DFT results

- Pd8GeSb2 (#12): r2SCAN number of electrons in occupied 4d states per Pd atom 9.4, palladium 4d band centre (filled states only, Fermi level at zero) -3.01 eV, number of electrons in occupied 4s states per Ge atom 1.4, germanium 4s band centre (filled states only, Fermi level at zero) -9.56 eV, number of electrons in occupied 4p states per Ge atom 2.7, germanium 4p band centre (filled states only, Fermi level at zero) -4.14 eV
- SnCu2Pd5 (#139): r2SCAN (remark: elastically unstable) stiffness matrix element C11 144 GPa, stiffness matrix element C12 186 GPa, stiffness matrix element C13 157 GPa, stiffness matrix element C33 203 GPa, stiffness matrix element C44 86.3 GPa, stiffness matrix element C66 105 GPa
- AlFe5 (#12): r2SCAN E_form -0.14 eV/atom
- InPt5Pd2 (#55): r2SCAN Im ε_inter at ħω = 0.5 eV 148, Im ε_inter at ħω = 0.75 eV 91, Im ε_inter at ħω = 1 eV 61, Im ε_inter at ħω = 1.25 eV 44, Im ε_inter at ħω = 1.5 eV 33, Im ε_inter at ħω = 2 eV 21